Computed values

Sn2SiGeC4 (space group P-4m2), 2 + 2 superlattice
functional: DFT-PBEsol
V/N: 13.3 Å^3/atom

GaAlP2 (space group P3m1)
functional: GFN1-xTB (tight binding)
V/N: 21.9 Å^3/atom

BiAsSe2Te, atomically thin sheet
functional: HSEsol
theoretical energy gap: 1.25 eV

Bi2SeTe2, atomically thin sheet, bilayer, 180° twist, Te on top of Se
functional: r2SCAN+D3(BJ)
theoretical direct gap Eg,dir: 0.946 eV

Hf3CN (space group R-3)
functional: PET-OMat-S (machine-learned potential)
ΔEf: -1.11 eV per atom

AgAlSeS (space group I212121), superlattice with a 1 + 1 repeat
functional: DFT-HSE06
theoretical energy gap: 2.71 eV

hafnium silicate (space group Cmmm)
functional: AM05
theoretical energy gap: 1.83 eV
measured: HfSiO4 (amorphous): band gap = 6.0 eV

Ru4Zn2SnGe (space group P4/mmm), superlattice with a 1 + 1 repeat
functional: DFT-PBEsol
V/N: 14.0 Å^3/atom